{"formula": "monoclinic ScSbSTe2", "sg": "Cm, monoclinic", "case": "two-dimensional structure, 1 layer", "xc": "PBE+D3(BJ)", "remark": "doubtful", "electron affinity χ [eV]": 4.69}
{"formula": "monoclinic Pb6Se2STe3", "sg": "Cm, monoclinic", "xc": "PET-MAD-S 1.6 (machine-learned potential)", "vt (polycrystal) [km s⁻¹]": 1.663, "Debye temperature from elastic wave velocities [K]": 174.1}
{"formula": "wurtzite GaAs", "sg": "P63mc", "case": "(10-10) surface, 14.0 Å film", "xc": "DFT-PBE", "surface energy per unit area [J/m^2]": 0.48, "experimental value": "GaAs (F-43m): surface energy = 0.87 J/m² ((110) face, fracture energy, fracture experiments)"}
{"formula": "Ir2GeSi", "sg": "Pmm2", "xc": "DFT-PBE", "calculated band gap Eg [eV]": 0.00}
{"formula": "cubic MgCdGa4O8", "sg": "F-43m, cubic", "xc": "DFT (LDA)", "remark": "doubtful", "hole eff. mass (directional harmonic avg.) [m₀]": 2.808}
{"formula": "W4MoC5", "sg": "Cm", "case": "neutral C vacancy (site 4 of 5), 30-atom cell, from the pure elements", "xc": "PET-MAD-S 1.6 (machine-learned potential)", "defect formation energy [eV]": 2.18}
{"formula": "orthorhombic Y2AlSi2", "sg": "Immm, orthorhombic", "case": "(100)-oriented surface, 4.1 Å film", "xc": "DFT (LDA)", "remark": "doubtful: it includes the strain energy of another functional's geometry", "surface energy per unit area [J/m^2]": 1.58}
{"formula": "Rb2MnS2", "sg": "Ibam", "case": "Bi substituting for Mn, 1 in 6", "xc": "DFT (r2SCAN)", "remark": "not the ground state", "lattice constant a [angstrom]": 6.997, "b lattice parameter [angstrom]": 13.37, "unit-cell edge length c [angstrom]": 6.663, "average bond length at the dopant site (4 nearest neighbors) [angstrom]": 2.836, "per-atom volume change ΔV/V0 [%]": 3.907}
{"formula": "orthorhombic ZrSnS4", "sg": "Imma, orthorhombic", "case": "(110)-oriented surface, 5.1 Å film", "xc": "HSE06@PBE", "calculated band gap Eg [eV]": 2.25}
{"formula": "tetragonal TaZrCN", "sg": "P4/mmm, tetragonal", "case": "Se_N center, 1 in 8", "xc": "vdW-DF-cx", "remark": "doubtful: it includes the strain energy of another functional's geometry", "substitutional energy [eV]": 5.35}
{"formula": "Na2H8AsPO10", "sg": "Pm", "xc": "hybrid DFT (HSE06)", "calculated band gap Eg [eV]": 6.26}
{"formula": "tetragonal In3AlP4", "sg": "P-42m, tetragonal", "case": "Zn_Al center, under -2.4% of biaxial strain in the (001) plane, 1 in 4", "xc": "r²SCAN+rVV10", "remark": "doubtful", "substitutional energy [eV]": 1.48}
{"formula": "Hf2Ti2C3N", "sg": "R-3m", "case": "Mn substituting for Ti, 1 in 8", "xc": "SevenNet-0 (machine-learned potential)", "substitutional energy [eV]": 3.02}
{"formula": "Fe2P-type Pd2Ge", "case": "(10-10)-oriented surface, 11.5 Å film", "xc": "rev-vdW-DF2", "remark": "doubtful: it includes the strain energy of another functional's geometry", "surface energy per unit area [J/m^2]": 1.51}
{"formula": "hexagonal HfMoN2", "sg": "P-6m2, hexagonal", "case": "(11-20)-oriented surface, 6.0 Å film", "xc": "DFT-PBEsol", "surface energy per unit area [J/m^2]": 1.88}
{"formula": "rutile VO2", "case": "(100)-oriented surface, 6.9 Å film", "xc": "DFT-PBE", "mean NN distance [angstrom]": 1.842, "height difference between the highest and lowest nuclei in the film [angstrom]": 6.542, "minimum interatomic distance [angstrom]": 1.788}